| compound | functional | shortest interatomic distance across the interface [angstrom] | interface dipole potential [eV] |
|---|---|---|---|
| MoSi2-type TaNi$_2$ (001) on top of hexagonal GaN (10$\bar{1}$0) | r2SCAN+rVV10 | 1.87 | 0.600 |
| cubic CoSi$_2$ (111) on top of rock-salt NaH (100) | r2SCAN+rVV10 | 1.65 | 3.22 |
| orthorhombic Ru$_5$Si$_3$ (110) on top of cubic SrTiO$_3$ (110) | r2SCAN+rVV10 | 1.84 | 0.625 |
| hexagonal V$_2$AlC (0001) on top of rhombohedral InF$_3$ (0001) | r2SCAN+rVV10 | 1.90 | 0.0107 |